Simulation summary

[HSE06 (VASP, on a learned potential's structure)] O–V–CH₂ pathway for oxygen migration in a-SiO₂ containing an oxygen vacancy (vanadium in place of Si⁴⁺, CH₂ in place of O, around site 58, Si–O–Si angles of 127° and 158°): migration barrier = 0.3 eV